Calculated properties

(111) L12 Rh3Ta surface (space group Pm-3m), 8.9 Å film
functional: DFT-HSE06
calculated band gap: 0.00 eV

Y3CuAl5, (10-10) film, about 12 Å thick (on the ordered crystal's own axes)
functional: rVV10
calculated band gap: 0.00 eV

Rb2PdO2 (space group Immm), (010) surface, 9.2 Å film
functional: GW (G₀W₀@r2SCAN)
calculated band gap: 1.39 eV

Pb8Se3S3Te2 (space group F222)
functional: DFT-HSE06
remark: doubtful: the cell's symmetry or starting geometry may have kept it from a lower structure
calculated band gap: 0.62 eV